Computed values

With r2SCAN+rVV10, we obtain for a neutral Si atom on Ga's site in adsorbate-free GaP(001) in the 2×4 mixed-dimer structure (2.36 nm² surface cell) (remark: the reference's carrier lies at the surface, so it depends on that one's depth) an average Si–host bond length in the topmost atomic layer of 2.41 Å, a mean length of the Si atom's bonds to the host (in the second atomic layer (a fourfold site next to one cation)) of 2.39 Å, a mean length of the Si atom's bonds to the host (in the second atomic layer (a fourfold site next to two cations)) of 2.43 Å, a mean length of the Si atom's bonds to the host (in the second atomic layer (a threefold site next to one cation)) of 2.39 Å, a d̄_Si-host, fourth atomic layer of 2.25 Å and a mean Si-host bond distance (Si in the 6th atomic layer) of 2.27 Å.